Calculations on FeF4 (P21212, No. 18) with r2SCAN+U yield a mean atomic volume of 12.3 Å^3/atom.